Calculated properties

r2SCAN+rVV10 gives iridium(111)/PtCoO2(01−12) a W_sep of 2.36 J/m^2, a Wad (capped at 2γ_metal) of 2.36 J/m^2, a wetting angle of 101 ° and an interlayer distance at the interface of 1.99 Å.
r2SCAN+rVV10 predicts that gold(001)/ceria(111) has an interlayer distance at the interface of 2.26 Å.
r2SCAN+rVV10 with HSE06 band edges predicts that copper indium diselenide (103)/copper gallium diselenide (103), fit 3 (remark: not checked against measurements) has a band offset VBM(film) − VBM(substrate) of 0.02 eV and a band offset CBM(film) − CBM(substrate) of -0.60 eV.
r2SCAN meta-GGA gives a Ta3Ga/a-ZrO2 gate stack (remark: a learned potential made the glass; this method failed a lab check: effective work function on HfO₂) a metal gate effective work function of 3.983 eV.
r2SCAN meta-GGA gives Ga_Si at the C54-TiSi2(010)/Si(001) interface (areal density 0.67 × 10¹⁴ cm⁻²) (remark: the contact is strongly strained; the reference site may not be converged; an idealized interface; this method failed its lab check) an E_seg (from bulk Si) of -1.11 eV and an E_interface − E_bulk(C54-TiSi2) of the dopant of -0.76 eV.
r2SCAN+rVV10 gives SrGd2O4(001) on top of ruthenium monosilicide (100) a W_sep of 1.53 J/m^2, a minimum distance across the interface d_min of 1.68 Å and an interface dipole Δ of -1.12 eV.
r2SCAN+rVV10 predicts that lanthanum tristannide (100) on top of Ba2ZnAs2(010) (remark: this method failed a lab check: work of separation) has a W_sep of 1.00 J/m^2.
r2SCAN+rVV10 with HSE06 band edges gives hexagonal cadmium selenide (10-10) with a titanium disilicide (010) [Fddd] overlayer (remark: this method failed a lab check: a barrier's change between two metals on one substrate) an electron barrier height of 0.13 eV and a hole barrier height of 1.33 eV.
r2SCAN+rVV10 predicts that scandium monoselenide (100) on top of aluminum phosphide (100) (remark: this method failed a lab check: work of separation) has a W_sep of 1.41 J/m^2.
r2SCAN+rVV10 predicts that I41/amd HfSiO4(101) on Fm-3m CoSi2(110) (remark: this method missed its lab check) has a zero-frequency relative permittivity of the film's bulk crystal in the out-of-plane direction of 11.4 and a bulk high-frequency dielectric constant of the film material along the film normal of 3.77.
r2SCAN+rVV10 with HSE06 band edges gives ML bismuth oxybromide contacted by bismuth(0001) (remark: this method failed a lab check: a barrier's change between two contacts, against spectra) a hole barrier height of 3.42 eV.
r2SCAN+rVV10 with HSE06 band edges gives R-3m Bi3Se4(0001) on I-42d AgGaTe2(101) (remark: this method failed a lab check: a barrier's change between two metals on one substrate) an electron barrier height of 0.66 eV and a hole barrier height of 0.39 eV.
r2SCAN+rVV10 with HSE06 band edges gives Pm-3m ErMg(100) on Aea2 Si2CN4(100) (remark: this method failed a lab check: a barrier's change between two metals on one substrate; 4f levels left out) an electron barrier height of 2.24 eV and a hole barrier height of 3.53 eV.
r2SCAN meta-GGA gives untwinned (type-A) CoSi2(111)/Si(111) heterointerface with N atoms occupying Si sites (areal density 1.95 × 10¹⁴ cm⁻²) (remark: another sort of site lies lower; the contact is strongly strained; an idealized interface; this method failed its lab check) a ΔE (interstitial in Si bulk minus main interface site) of 0.80 eV, a ΔE vs. main interface site (Si site, Si interior) of 1.03 eV, an energy at the substitutional site in the sixth Si atomic layer relative to the main interface site of 0.96 eV, an energy change on moving the impurity from the main interface site to a substitutional site in the third atomic layer of Si of 0.86 eV, an E_rel (substitutional, Si atomic layer 2, main interface site = 0) of 0.00 eV and a total energy with the impurity replacing Si in the first atomic layer of Si minus that with it at the main interface site of 0.61 eV.
a dielectric-dependent hybrid+SOC gives the β-(AlxGa1−x)2O3 (x = 0.75)/β-Al1.5In0.25Ga0.25O3 interface, coherently strained to (010)-oriented β-Al1.5Ga0.5O3 a band offset CBM(second layer) − CBM(first layer) of -0.637 eV, a theoretical band gap of the first layer of 7.064 eV and a theoretical band gap of the second layer of 6.489 eV.
r2SCAN meta-GGA predicts that a La3Pt/a-HfO2 gate stack (remark: a learned potential made the glass) has a separated-electrode WF of 2.659 eV.